Calculated properties

sinoite (Si2ON2), substitutional molybdenum on the silicon site (MoSi) | r²SCAN | QTAIM charge of the Mo atom with the defect in the -4 charge state 1.17 e